formula & system & method & remark & photon energy at which the O K-edge absorption cross section first reaches 0.25 Mb [eV] & center of gravity of the O K-edge absorption from 528 to 548 eV [eV] & position of the 1st of 2 absorption peaks at the O K edge [eV] & O K-edge absorption peak energy (2nd of 2 peaks) [eV] \\
\hline
underdense amorphous InGaZnO₄ of density 5.24 g/cm³ & O atom (neighbours Zn at 1.94 Å (which has 4 O), Zn at 1.96 Å (4 O), In at 2.00 Å (4 O); 3.72 Å from the defect) at an O vacancy (charge 0; the missing O was bonded to 1 In, 1 Ga and 1 Zn; nearest metals Zn at 1.7 Å, In at 1.7 Å, Ga at 2.8 Å, In at 3.1 Å and Ga at 3.3 Å), 1 eV broadening, energy scale calibrated to ZnO's measured peak & r2SCAN with half a core hole & such values missed their lab check; a learned potential made the glass & 530.64 & 538.60 & 536.7 & 538.7 \\